DFT results

With CHGNet 0.3.0 (machine-learned potential), we obtain for TiNbMo2O6 (space group R3) (remark: doubtful: it relaxed to a cell whose proportions differ from the given one's by over 8%) a lowest optical phonon at the zone centre (negative if imaginary) of 111.2 cm⁻¹.